Computed values

crystal  symmetry  system  functional  remark  conduction-band effective mass [m₀]
CsCu<sub>2</sub>P  I4<sub>1</sub>/amd  -  WC  -  0.37
GeIBr<sub>2</sub>  C2/m  P = 3 GPa  MGGAC  -  0.73
LiGaC  P6<sub>3</sub>/mmc  -  LDA  -  0.26
ScNbO<sub>4</sub>  C2/c  -  r2SCAN  -  1.52
CaTeO<sub>4</sub>  I4<sub>1</sub>/a  -  r2SCAN  -  0.46
vacancy-ordered double perovskite Rb₂PtCl₆  -  -0.5% biaxial strain in the (001) plane  PBEsol  doubtful  0.68
Mg<sub>2</sub>RuH<sub>6</sub>  Fm-3m  -  HSE06  -  0.69
C<sub>5</sub>H<sub>8</sub>Te<sub>3</sub>  C2/c  P = 6 GPa  r²SCAN+rVV10  -  0.27
Ba<sub>3</sub>CaCo<sub>2</sub>O<sub>8</sub>  P-3m1  -  r2SCAN  not the ground state  2.50
Na<sub>3</sub>AlF<sub>6</sub>  I4/mmm  P = 20 GPa  HSE06  -  0.60
LuZn<sub>2</sub>SbO<sub>6</sub>  R3  -  HSE06  -  0.30
Pb<sub>2</sub>TaNbO<sub>7</sub>  Amm2  -  r2SCAN  -  1.07
Sr<sub>2</sub>NiPdS<sub>4</sub>  C2/m  keeping the Sr<sub>2</sub>NiPdSe<sub>4</sub> lattice  PBEsol  doubtful: the gap is so narrow that the bands may be inverted  0.78
TlSbF<sub>4</sub>  C2  -  PBEsol  doubtful: two programs disagree under PBEsol  0.87
Ba<sub>3</sub>SrNb<sub>2</sub>O<sub>9</sub>  P-3m1  -  r2SCAN  doubtful: the result may have an error that comes from the set-up or the analysis  0.93
skippenite (Bi2Se2Te)  R-3m  +3.6% uniaxial strain along [0001]  BEEF-vdW  -  0.15
BaCdAsF  P4/nmm  +1.5% uniaxial strain along [001]  LDA  -  0.24
BrI  Cmcm  -1% biaxial strain in the (001) plane  r²SCAN+D3(BJ)  -  0.70
Cu2MgCl4  Aem2  at 1.5 GPa  GFN1-xTB (tight binding)  -  0.68
CuCdAlTe<sub>3</sub>  Cm  -  PBEsol  -  0.08
Ag<sub>3</sub>TlGa<sub>2</sub>Te<sub>6</sub>  I-4  -  HSEsol  -  0.07
Cs<sub>2</sub>KMoF<sub>6</sub>  Fm-3m  -  optPBE-vdW  doubtful  5.73
MgTiGe₂O₇  C2, #5  -  BEEF-vdW  doubtful  2.50
PbMgS<sub>2</sub>  P3m1  -  AM05  -  0.48